First-principles data

| compound | method | remark | result |
|---|---|---|---|
| ZnO(11-20) on top of SrMnO3(100) | r2SCAN+rVV10 with HSE06 band edges | - | Ev(ZnO) - Ev(SrMnO3) 0.0597 eV; Ec(ZnO) - Ec(SrMnO3) 0.631 eV |
| R-3m CdCl2(0001) on Cmcm DyCl3(021) | r2SCAN+rVV10 with HSE06 band edges | 4f levels left out | Ev(CdCl2) - Ev(DyCl3) -0.184 eV; Ec(CdCl2) - Ec(DyCl3) -0.107 eV |